DFT results

r2SCAN+rVV10 predicts that K2LiSrCl5 (space group Cmc21) has an electron mass (along a) of 0.48 m_e, an electron mass (along c) of 0.75 m_e and an electron mass (along b) of 11 m_e.
r2SCAN gives AgPu(SO₄)₂ (space group C2/m) a magnetisation of 0.34 T.
r2SCAN predicts that Ti₂Te (space group I4/mmm) has a permittivity at 633 nm (ε1) of 4.3 and a permittivity at 633 nm (ε2) of 25.
r2SCAN gives ordered BeSn₀.₅Ge₀.₅As₂ (space group I-4) an electrons per atom (filled shells, Sn 5s) of 1.3, a band centre from the valence band top (filled shells, Sn 5s) of -7.87 eV, an electrons per atom (filled shells, Sn 5p) of 2.2, an electrons per atom (filled shells, Ge 4s) of 1.3, a band centre from the valence band top (filled shells, Ge 4s) of -9.31 eV and an electrons per atom (filled shells, Ge 4p) of 2.4.
r2SCAN+rVV10 shifted to the HSE06 gap gives C₁₀H₂₀O₄ (space group P-1) a refractive index at long wavelengths of 1.57, an electronic permittivity of 2.45, a refractive index at 589 nm of 1.58, a birefringence at long wavelengths of 0.020, a birefringence at 589 nm of 0.020 and a Abbe number of 75.
r2SCAN gives Ta₂TeO₈ (space group C2/m) an electrons per atom (filled shells, O 2p) of 4.9 and a band centre from the valence band top (filled shells, O 2p) of -2.11 eV.
r2SCAN predicts that Ti₂ON₂ (space group P1) has a calculated band gap of 1.28 eV.
r2SCAN gives CaCu₂BS₄ (space group I-42m) a volume of 16.7 Å³/atom.
HSE06 gives C₁₂H₁₂F₄O₈Zn (space group P-1) a calculated least direct gap of 4.35 eV and a calculated band gap with spin-orbit coupling of 4.33 eV.
r2SCAN gives TiPd₃Zn (space group C2/m) a formation energy of -0.56 eV/atom.
r2SCAN gives ordered ZrCuSn₀.₅Si₀.₅As (space group P-4m2) an absorption of a small sphere in water (400 to 700 nm) of 12 μm²/μm³ and an absorption of a small sphere in water (700 to 1350 nm) of 4.5 μm²/μm³.
r2SCAN predicts that Nb4GaSiC2 (space group P-6m2) has a unscreened plasma energy of free electrons of 3.73 eV, a least unscreened plasma energy over polarisations of 2.45 eV, a lowest plasmon of 21.07 eV, a sunlight absorbed by an opaque piece of 45 %, a daylight through a 10 nm film of 23 % and a width of hyperbolic range of 0.00 eV.